DFT results

InAl3P4 (indium aluminum phosphide) (P-43m), aluminum-site potassium, alloy with an ordered atomic arrangement; r2SCAN (remark: this charge state isn't settled); minimum K–P interatomic distance in charge state +1: 2.84 Å; magnitude of the K displacement from its lattice site for defect charge +1: 0.71 Å; minimum K–P interatomic distance in charge state 0: 2.84 Å; magnitude of the K displacement from its lattice site for defect charge 0: 0.65 Å; minimum K–P interatomic distance in charge state -1: 2.79 Å; magnitude of the K displacement from its lattice site for defect charge -1: 0.51 Å